Calculated properties

Pd2Ti2VZr3 (space group C2) / SG4 / density of states within about 0.2 eV of the Fermi level 1.180 states/eV per atom
Sn2Pb3Si3 (space group Amm2) / LAK (remark: doubtful: the k-mesh, or the interpolation on it, may be too coarse) / density of states within about 0.2 eV of the Fermi level 0.108 states/eV per atom